Simulation summary

Sn₂Ni₂NbSc in R3m (at a temperature of 600 K) was studied in r2SCAN, where its lattice thermal conductivity along the a axis within a single 100 nm grain equals 4.3 W/(m K), its b-axis lattice thermal conductivity of a single 100 nm grain equals 4.3 W/(m K) and its lattice thermal conductivity κL of an individual 100 nm crystallite along the c axis equals 3.6 W/(m K). Within r2SCAN, RhBaSbO₆ in P312 (at a temperature of 300 K) is found to have a lattice thermal conductivity along the a axis within a single 100 nm grain of 4.4 W/(m K), a b-axis lattice thermal conductivity of a single 100 nm grain of 4.4 W/(m K) and a lattice thermal conductivity κL of an individual 100 nm crystallite along the c axis of 2.0 W/(m K).